DFT results

1. K$_2$S$_2$O$_5$ (P2$_1$/m, monoclinic), (010) surface plane, 9.2-Å-thick slab: vdW-DF2 (remark: doubtful: it includes the strain energy of another functional's geometry) surface energy per unit area 0.38 J m⁻²
2. NaLa$_2$TlTe$_4$ (sodium lanthanum thallium telluride) (P2/m, monoclinic): r2SCAN meta-GGA computed width of the largest electronic gap close to E$_F$ 1.395 eV, computed occupied-unoccupied gap 1.395 eV
3. LaPTe (Pnma, orthorhombic), (010) surface plane, 8.0-Å-thick slab: optPBE-vdW E$_{vac}$ − E$_{VBM}$ 4.60 eV
4. tetradymite-type Sb$_2$SeTe$_2$, point defect Li$_\text{Sb}$, 1-in-14 replacement: HSE06 hybrid DFT (remark: doubtful: it includes the strain energy of another functional's geometry) ΔE$_{sub}$ -0.76 eV
5. CoPTe (P21/c), (010) surface, 11.5 Å film: HSE06 hybrid DFT conduction band minimum below the vacuum level 4.58 eV
6. PtAg3 (Pm-3m), Sb substituting for Pt, 1 in 8: r2SCAN meta-GGA ΔE$_{sub}$ 0.12 eV
7. Fe-Co-Pt compound Fe$_3$CoPt$_4$ (P4/mmm, tetragonal), (110) surface plane, 5.7-Å-thick slab: WC electron work function 4.79 eV
8. Pt5Au (P4/mmm), Ga substituting for Pt (site 3 of 3), 1 in 20: DFT-LDA (remark: doubtful: it includes the strain energy of another functional's geometry) ΔE$_{sub}$ -1.75 eV
9. Sc3CoAl3Sn2 (P31m), neutral C interstitial, 27-atom cell, from the pure elements: AM05 (remark: doubtful: it includes the strain energy of another functional's geometry) E$_f$ 0.53 eV
10. ordered MgZr$_{0.25}$Ti$_{0.75}$O$_3$ (P$\bar{1}$, triclinic): HSE06 hybrid DFT (remark: doubtful: the cell and its end members may not have kept one structure) ΔH$_{mix}$ relative to MgTiO$_3$ (Pnma) and MgZrO$_3$ (Pnma) 10.49 meV per atom
11. Hf-Pt-Ga-Bi compound Hf$_2$Pt$_2$GaBi, film with its surfaces parallel to the (110) planes, approximately 9 Å thick, with As on the outermost Bi sites: DFT (PBEsol) avg. NN distance r$_{NN}$ 2.602 angstrom, out-of-plane distance between the outermost atoms 6.613 angstrom, d$_{NN}$ between a substituted site and the rest of the film 2.713 angstrom
12. Au-In-Bi compound AuInBi (P3m1, trigonal), point defect Sn$_\text{In}$ (site 1 of 3), 1-in-12 replacement: optB88-vdW density of states within about 0.4 eV of the Fermi energy 0.406 states/eV per atom
13. ordered CuBS$_{0.5}$Se$_{1.5}$ (C2, monoclinic), point defect Te$_\text{S}$, 1-in-4 replacement: r2SCAN meta-GGA ΔE$_{sub}$ 1.51 eV
14. Li18Th9As16Se2 (R3m), far pair: HSE06 hybrid DFT (remark: doubtful: it includes the strain energy of another functional's geometry) pair interaction energy E$_{int}$ (negative values indicate attraction) 0.051 eV
15. Mo-Co-Ni compound MoCo$_2$Ni (I$\bar{4}$m2, tetragonal), (100) surface plane, 3.5-Å-thick slab: PBEsol+DMFT max. long-lived d moment (PM state) 1.083 Bohr magnetons, instantaneous d-shell moment (maximum over sites) 1.904 Bohr magnetons, quasiparticle mass renormalization 2.202
16. Zr2NbIn (P4/mmm), (110) surface, 9.9 Å film: LDA (VWN) (remark: doubtful: it includes the strain energy of another functional's geometry) surface energy per unit area 1.83 J m⁻²